Simulation summary

ScLuAl2S6 in P21/c was studied in SevenNet-0 (machine-learned potential), where its bulk modulus equals 70 GPa.
Within PBE+D3(BJ), HfPtS4 in P2/m is found to have a hole mass (harmonic mean over directions) of 0.569 m_e, a shear modulus (Hill average) of 25.70 GPa, a Young's modulus (Hill average) of 63.98 GPa and a Poisson's ratio (Hill average) of 0.245.
Within SevenNet-0+D3(BJ) (machine-learned potential), Bi4Sb2Te5Se in #156 (+3% equibiaxial strain in (0001)) is found to have an energy relative to the unstrained cell of 6.972 meV/atom and a mean in-plane stress, positive in tension of 1.130 GPa.
BAlAsSb in #6 was studied in WC, where its volume equals 21.0 Å³ per atom.